Q: What does DFT-r2SCAN give for Sn<sub>8</sub>Ge<sub>4</sub>PbSi<sub>3</sub> [P3m1, #156]?
A: The ρ<sub>calc</sub> is 5.434 g/cm³, the mean nearest-neighbour distance is 2.599 Å, the cell parameter a is 8.650 Å, the cell parameter along the c axis is 7.223 Å, the Si–neighbour distance averaged over the 4 closest atoms is 2.555 Å and the Pb–neighbour distance averaged over the 4 closest atoms is 2.824 Å.

Task: estimate the DFT-PBE result for TiV2MoSi8 [Pmm2].
Answer: ρ<sub>calc</sub> 4.732 g/cm³, mean nearest-neighbour distance 2.479 Å, cell parameter a 3.451 Å, b-axis lattice constant 3.548 Å, cell parameter along the c axis 13.48 Å and V–neighbour distance averaged over the 8 closest atoms 2.550 Å

Task: estimate the PBE+D3(BJ) result for BiSbTe<sub>2</sub>S [Cm, #8].
Answer: ρ<sub>calc</sub> 6.789 g/cm³, mean nearest-neighbour distance 2.922 Å, cell parameter a 20.14 Å, b-axis lattice constant 4.197 Å, cell parameter along the c axis 7.203 Å and conventional unit-cell parameter β 96.62 degrees

Q: What does DFT-PBE give for the Li-Mg-Ga-Ag compound Li<sub>2</sub>Mg<sub>4</sub>GaAg [P4/mmm, #123]?
A: The ρ<sub>calc</sub> is 3.230 g/cm³, the mean nearest-neighbour distance is 2.884 Å, the Ag–neighbour distance averaged over the 8 closest atoms is 2.879 Å and the Ga–neighbour distance averaged over the 8 closest atoms is 2.899 Å.

Q: What does DFT-PBEsol give for In<sub>2</sub>Al<sub>5</sub>AsSb<sub>3</sub>P<sub>3</sub> [Cm, #8]?
A: The ρ<sub>calc</sub> is 4.184 g/cm³, the mean nearest-neighbour distance is 2.486 Å, the cell parameter a is 18.12 Å, the b-axis lattice constant is 4.168 Å, the cell parameter along the c axis is 10.16 Å and the conventional unit-cell parameter β is 111.8 degrees.

Task: estimate the DFT-r2SCAN result for CuAgTi<sub>3</sub>TeP<sub>6</sub>O<sub>24</sub> [R3, #146].
Answer: ρ<sub>calc</sub> 3.599 g/cm³, mean nearest-neighbour distance 1.626 Å, cell parameter a 8.611 Å, cell parameter along the c axis 21.83 Å, Cu–neighbour distance averaged over the 6 closest atoms 2.419 Å and Ag–neighbour distance averaged over the 6 closest atoms 2.525 Å

Task: estimate the DFT-PBE result for the Ta-Ag compound TaAg<sub>3</sub> [I4/mmm, #139].
Answer: ρ<sub>calc</sub> 11.97 g/cm³, mean nearest-neighbour distance 2.833 Å and Ag–neighbour distance averaged over the 12 closest atoms 2.979 Å

Task: estimate the DFT-PBE result for SiGeO<sub>4</sub> [P6<sub>3</sub>, #173].
Answer: ρ<sub>calc</sub> 2.662 g/cm³, mean nearest-neighbour distance 1.656 Å, cell parameter a 5.133 Å, cell parameter along the c axis 9.005 Å and Si–neighbour distance averaged over the 4 closest atoms 1.640 Å

Task: estimate the DFT-r2SCAN result for Y<sub>2</sub>Sc<sub>2</sub>HfZrO<sub>10</sub> [Cm, #8].
Answer: ρ<sub>calc</sub> 4.987 g/cm³, mean nearest-neighbour distance 2.083 Å, cell parameter a 10.85 Å, b-axis lattice constant 4.024 Å, cell parameter along the c axis 10.64 Å and conventional unit-cell parameter β 90.06 degrees

Task: estimate the DFT-PBE result for Zn<sub>2</sub>SiGeAs<sub>4</sub> [I-4, #82].
Answer: ρ<sub>calc</sub> 4.825 g/cm³, mean nearest-neighbour distance 2.428 Å, cell parameter a 5.711 Å, cell parameter along the c axis 11.21 Å, Ge–neighbour distance averaged over the 4 closest atoms 2.478 Å and Si–neighbour distance averaged over the 4 closest atoms 2.398 Å

Task: estimate the DFT-PBEsol result for Sn3PbS4 [Pm-3m].
Answer: ρ<sub>calc</sub> 5.971 g/cm³, mean nearest-neighbour distance 2.886 Å, cell parameter a 5.772 Å, Pb–neighbour distance averaged over the 6 closest atoms 2.886 Å and Sn–neighbour distance averaged over the 6 closest atoms 2.886 Å

Q: What does DFT-PBE give for K<sub>2</sub>Au<sub>8</sub>SnGe<sub>3</sub> (potassium gold tin germanide) [Fmm2, #42]?
A: The ρ<sub>calc</sub> is 10.19 g/cm³, the mean nearest-neighbour distance is 2.785 Å, the cell parameter a is 8.097 Å, the b-axis lattice constant is 12.74 Å, the cell parameter along the c axis is 12.58 Å and the Sn–neighbour distance averaged over the 8 closest atoms is 2.927 Å.

Q: What does DFT-PBE give for Pt<sub>10</sub>Cd<sub>2</sub>AsP [I4/mmm, #139]?
A: The ρ<sub>calc</sub> is 16.46 g/cm³, the mean nearest-neighbour distance is 2.572 Å, the cell parameter a is 5.666 Å, the cell parameter along the c axis is 14.34 Å, the As–neighbour distance averaged over the 8 closest atoms is 2.516 Å and the P–neighbour distance averaged over the 8 closest atoms is 2.462 Å.

Task: estimate the DFT-r2SCAN result for Ru<sub>2</sub>Ni<sub>3</sub>Si<sub>10</sub> (ruthenium nickel silicide) [Immm, #71].
Answer: ρ<sub>calc</sub> 5.340 g/cm³, mean nearest-neighbour distance 2.336 Å, cell parameter a 3.797 Å, b-axis lattice constant 5.570 Å, cell parameter along the c axis 19.38 Å and Ru–neighbour distance averaged over the 8 closest atoms 2.426 Å

Task: estimate the DFT-PBE result for Cs<sub>4</sub>BaBr<sub>6</sub> (cesium barium bromide) [R-3c, #167].
Answer: ρ<sub>calc</sub> 3.630 g/cm³, mean nearest-neighbour distance 3.399 Å, cell parameter a 14.31 Å, cell parameter along the c axis 17.77 Å and Ba–neighbour distance averaged over the 6 closest atoms 3.200 Å

Task: estimate the DFT-PBEsol result for TaNbO<sub>5</sub> (tantalum niobium oxide) [Pmn2<sub>1</sub>, #31].
Answer: ρ<sub>calc</sub> 6.068 g/cm³, mean nearest-neighbour distance 1.879 Å, cell parameter a 3.831 Å, b-axis lattice constant 3.906 Å, cell parameter along the c axis 12.94 Å and Ta–neighbour distance averaged over the 6 closest atoms 1.991 Å

Q: What does DFT-PBEsol give for In<sub>3</sub>GaAl<sub>2</sub>P<sub>2</sub>As<sub>4</sub> [P1, #1]?
A: The ρ<sub>calc</sub> is 4.712 g/cm³, the mean nearest-neighbour distance is 2.449 Å, the cell parameter a is 7.094 Å, the b-axis lattice constant is 7.095 Å, the cell parameter along the c axis is 7.107 Å and the In–neighbour distance averaged over the 4 closest atoms is 2.595 Å.

Q: What does DFT-PBE give for NaBiZrTiO<sub>6</sub> [Cm, #8]?
A: The ρ<sub>calc</sub> is 4.689 g/cm³, the mean nearest-neighbour distance is 1.981 Å, the cell parameter a is 11.09 Å, the b-axis lattice constant is 5.626 Å, the cell parameter along the c axis is 5.753 Å and the conventional unit-cell parameter β is 112.8 degrees.

Task: estimate the DFT-PBE result for In2Sc4AlN7 [Imm2].
Answer: ρ<sub>calc</sub> 5.470 g/cm³, mean nearest-neighbour distance 2.212 Å, cell parameter a 3.192 Å, b-axis lattice constant 4.565 Å, cell parameter along the c axis 22.27 Å and In–neighbour distance averaged over the 6 closest atoms 2.290 Å

Task: estimate the DFT-r2SCAN result for ZrV2W3Si3 [Amm2].
Answer: ρ<sub>calc</sub> 10.22 g/cm³, mean nearest-neighbour distance 2.515 Å, cell parameter a 3.263 Å, b-axis lattice constant 12.00 Å, cell parameter along the c axis 6.877 Å and Zr–neighbour distance averaged over the 11 closest atoms 2.845 Å

Task: estimate the DFT-PBEsol result for MgCdTiSnO<sub>6</sub> [R3, #146].
Answer: ρ<sub>calc</sub> 5.733 g/cm³, mean nearest-neighbour distance 2.001 Å, cell parameter a 5.291 Å, cell parameter along the c axis 14.31 Å, Cd–neighbour distance averaged over the 6 closest atoms 2.330 Å and Mg–neighbour distance averaged over the 6 closest atoms 2.128 Å

Task: estimate the DFT-PBEsol result for YTiCdSi<sub>2</sub> (yttrium titanium cadmium silicide) [P3m1, #156].
Answer: ρ<sub>calc</sub> 4.912 g/cm³, mean nearest-neighbour distance 2.629 Å, Ti–neighbour distance averaged over the 7 closest atoms 2.761 Å and Cd–neighbour distance averaged over the 7 closest atoms 2.762 Å

Task: estimate the DFT-PBE result for Li2MgHg [P4/mmm].
Answer: ρ<sub>calc</sub> 5.223 g/cm³, mean nearest-neighbour distance 2.985 Å, Hg–neighbour distance averaged over the 8 closest atoms 2.985 Å and Mg–neighbour distance averaged over the 8 closest atoms 2.985 Å

Q: What does DFT-PBE give for ZrHfTi<sub>2</sub>O<sub>8</sub> (zirconium hafnium titanium oxide) [P2, #3]?
A: The ρ<sub>calc</sub> is 5.238 g/cm³, the mean nearest-neighbour distance is 1.963 Å, the cell parameter a is 5.511 Å, the b-axis lattice constant is 5.523 Å, the cell parameter along the c axis is 5.818 Å and the conventional unit-cell parameter β is 118.0 degrees.